Calculated properties

DFT-PBE run on rhombohedral CoOPdSe(11-20) surface [#160], 4.8 Å slab finished: average nearest-neighbour interatomic distance = 2.012 Å, separation of the film's two opposite outermost atomic planes = 3.620 Å, shortest nearest-neighbor distance = 1.830 Å
DFT-PBEsol run on trigonal Fe2Ni(0001) surface [#164], 4.8 Å slab finished: average nearest-neighbour interatomic distance = 2.322 Å, separation of the film's two opposite outermost atomic planes = 3.611 Å, shortest nearest-neighbor distance = 2.310 Å